DFT results

With r²SCAN+rVV10, we obtain for C3H9NO3S (P212121) an electrons per atom (filled shells, N 2p) of 3.7, a band centre from the valence band top (filled shells, N 2p) of -7.00 eV, an electrons per atom (filled shells, S 3p) of 1.5 and a band centre from the valence band top (filled shells, S 3p) of -5.87 eV.
Calculations on C30H28N2O4S4 (P-1) with r²SCAN+rVV10 yield an electrons per atom (filled shells, C 2p) of 2.7, a band centre from the valence band top (filled shells, C 2p) of -5.34 eV, an electrons per atom (filled shells, H 1s) of 0.7, a band centre from the valence band top (filled shells, H 1s) of -5.42 eV, an electrons per atom (filled shells, O 2p) of 4.6 and a band centre from the valence band top (filled shells, O 2p) of -4.20 eV.
With r2SCAN, we obtain for AcBiV2O8 (I-4m2) an electrons per atom (filled shells, Bi 6s) of 1.8, a band centre from the valence band top (filled shells, Bi 6s) of -7.59 eV, an electrons per atom (filled shells, Bi 6p) of 1.1, a band centre from the valence band top (filled shells, Bi 6p) of -3.49 eV, an electrons per atom (filled shells, Ac 6d) of 1.0 and a band centre from the valence band top (filled shells, Ac 6d) of -2.33 eV.
With r2SCAN, we obtain for AgZn6Al2 (C2/m) an electrons per atom (filled shells, Ag 4d) of 9.8, a band centre from the Fermi level (filled shells, Ag 4d) of -6.03 eV, an electrons per atom (filled shells, Zn 3d) of 10, a band centre from the Fermi level (filled shells, Zn 3d) of -7.87 eV, an electrons per atom (filled shells, Al 3p) of 3.1 and a band centre from the Fermi level (filled shells, Al 3p) of -3.51 eV.
With r2SCAN, we obtain for Cs2TlTaO4 (Imm2) an electrons per atom (filled shells, Ta 5d) of 2.6, a band centre from the valence band top (filled shells, Ta 5d) of -2.50 eV, an electrons per atom (filled shells, O 2p) of 5.0 and a band centre from the valence band top (filled shells, O 2p) of -1.55 eV.
With r2SCAN, we obtain for RuSi (C2/m) an electrons per atom (filled shells, Ru 4d) of 7.5, a band centre from the Fermi level (filled shells, Ru 4d) of -3.07 eV, an electrons per atom (filled shells, Si 3p) of 2.6 and a band centre from the Fermi level (filled shells, Si 3p) of -4.84 eV.
With r²SCAN+rVV10, we obtain for LaPd2Bi2 (P21/m) an electrons per atom (filled shells, Bi 6s) of 1.7, a band centre from the Fermi level (filled shells, Bi 6s) of -11.35 eV, an electrons per atom (filled shells, Bi 6p) of 3.4 and a band centre from the Fermi level (filled shells, Bi 6p) of -3.29 eV.
Calculations on BaSrCu4 (Immm) with r2SCAN yield an electrons per atom (filled shells, Ba 5p) of 6.0, a band centre from the Fermi level (filled shells, Ba 5p) of -13.77 eV, an electrons per atom (filled shells, Cu 3d) of 9.9 and a band centre from the Fermi level (filled shells, Cu 3d) of -2.93 eV.
With r2SCAN, we obtain for Sr2CuZn5 (Cmcm) an electrons per atom (filled shells, Cu 3d) of 9.9, a band centre from the Fermi level (filled shells, Cu 3d) of -2.80 eV, an electrons per atom (filled shells, Zn 3d) of 10 and a band centre from the Fermi level (filled shells, Zn 3d) of -7.37 eV.
Calculations on BaFeN3 (Cmcm) with r2SCAN yield an electrons per atom (filled shells, Ba 5p) of 6.0, a band centre from the valence band top (filled shells, Ba 5p) of -13.31 eV, an electrons per atom (filled shells, Fe 3d) of 6.3, a band centre from the valence band top (filled shells, Fe 3d) of -3.40 eV, an electrons per atom (filled shells, N 2p) of 3.8 and a band centre from the valence band top (filled shells, N 2p) of -4.98 eV.
Calculations on NiW3(PO4)6 (P1) with r²SCAN+U yield an electrons per atom (filled shells, O 2p) of 5.0 and a band centre from the valence band top (filled shells, O 2p) of -4.75 eV.
Calculations on LiCeClF4 (C2/m) with r2SCAN yield an electrons per atom (filled shells, Ce 5d) of 1.2, a band centre from the valence band top (filled shells, Ce 5d) of -3.59 eV, an electrons per atom (filled shells, Ce 4f) of 0.8, a band centre from the valence band top (filled shells, Ce 4f) of -2.36 eV, an electrons per atom (filled shells, Cl 3p) of 5.3 and a band centre from the valence band top (filled shells, Cl 3p) of -0.87 eV.
With r2SCAN, we obtain for Ca2Zn2Ge3 (Cmcm) an electrons per atom (filled shells, Zn 3d) of 10, a band centre from the Fermi level (filled shells, Zn 3d) of -8.22 eV, an electrons per atom (filled shells, Ge 4s) of 1.6, a band centre from the Fermi level (filled shells, Ge 4s) of -9.18 eV, an electrons per atom (filled shells, Ge 4p) of 3.7 and a band centre from the Fermi level (filled shells, Ge 4p) of -3.28 eV.
Calculations on CaAgBiCl6 (P-31c) with r²SCAN+rVV10 yield an electrons per atom (filled shells, Ag 4d) of 9.9, a band centre from the valence band top (filled shells, Ag 4d) of -1.44 eV, an electrons per atom (filled shells, Bi 6s) of 2.0, a band centre from the valence band top (filled shells, Bi 6s) of -9.38 eV, an electrons per atom (filled shells, Bi 6p) of 1.8 and an electrons per atom (filled shells, Cl 3p) of 5.6.
Calculations on TlInGeF6 (P3m1) with r2SCAN yield an electrons per atom (filled shells, F 2p) of 5.6 and a band centre from the valence band top (filled shells, F 2p) of -3.94 eV.
With r²SCAN+rVV10, we obtain for Tl4PbTe3 (I4/mcm) an electrons per atom (filled shells, Te 5s) of 1.8, a band centre from the valence band top (filled shells, Te 5s) of -10.77 eV, an electrons per atom (filled shells, Te 5p) of 4.3 and a band centre from the valence band top (filled shells, Te 5p) of -2.10 eV.